First-principles data

According to PBEsol, AlNi7 [No. 225] has a K0 of 217 GPa.

At the HSE06 level, SnAgPd2 [No. 123] (remark: without LO-TO splitting) shows a highest-frequency Γ mode without LO–TO splitting of 188 cm-1.

According to PET-MAD-S 1.6+D3(BJ) (machine-learned potential), C6H2F4O2 [No. 14] ((010) plane strained biaxially by +2%) has a strain energy per atom of 0.913 meV/atom and a mean in-plane stress (negative in compression) of 0.642 GPa.

According to PBEsol, Sr3Al3Ge2NbO14 [No. 150] has a heat of formation of -2.8 eV atom⁻¹.

According to r2SCAN, Ba2Sb2O7 [No. 12] has a ⟨dNN⟩ (Sb site, 4-fold coordination) of 1.906 Å.

At the r2SCAN level, Al2LuLaO6 [No. 164] shows a heat of formation of -3.5 eV atom⁻¹.

At the optB88-vdW level, SnCdCl6 [No. 148] shows a c13 of 24.74 GPa, a c33 of 55.76 GPa, a c44 of 16.48 GPa, a Voigt-Reuss-Hill Poisson ratio ν_VRH of 0.308, a longitudinal wave velocity of the polycrystalline aggregate of 3.819 km/s and a shear sound speed (polycrystalline) of 2.013 km/s.

At the r2SCAN level, Pt5ScSb [No. 123] (at 1.5 gigapascals) shows a volume change of -0.764 %.

At the HSE06 level, GaCoFeRu [No. 129] shows a calculated band-gap energy of 0.0 eV.

According to HSE06, Pd4Au2Ag3 [C2/m] (remark: doubtful) has a N(E) within ~0.2 eV of EF of 0.207 states/eV per atom.

At the PBEsol level, AlCdY [No. 194] shows a N(E) within ~0.2 eV of EF of 0.708 states/eV per atom.

According to LDA, CaO2 [I41/amd] has a ΔE relative to I4/mmm of 725.0 meV/atom.

At the MACE-MPA-0 (machine-learned potential) level, Hg2Mg3Se5 [No. 119] ((001) plane strained biaxially by +1.5%) shows a volume per atom of 29 Å3/atom.

At the r2SCAN level, anatase HfO2 [I41/amd] shows a heat of formation of -3.9 eV atom⁻¹. Experiment gives HfO2 (phase not stated) a formation enthalpy of -271.5 kcal/mol (298 K).

At the r²SCAN+D3(BJ) level, CI3F [No. 62] (at 6 gigapascals) (remark: doubtful) shows an electron effective mass m* of 1.12 m_e.

At the LDA level, FeNi [No. 221] shows a heat of formation of 0.1 eV atom⁻¹.